DFT results

r2SCAN+rVV10 predicts that a top Pd atom (originally bonded to 4 Cl) carrying 2 OH (the surface has 2 Cl fewer) on (110) face of alpha-PdCl₂ (in-plane supercell area: 1.55 nm2) has a net Bader charge on the Pd atom of 0.82 e, a total Bader charge on the ligands of -0.83 e, an outward movement of the Pd atom of -0.12 Å, a smallest bond length linking the palladium atom to the surface of 2.33 Å and a number of remaining Pd–surface bonds of 2.
r2SCAN meta-GGA gives Pdᵢ in ordered Ga₀.₁₂₅Al₀.₈₇₅N [Cm] (atomically ordered alloy) a Bader charge of the Pd atom in charge state -2 of -0.49 e.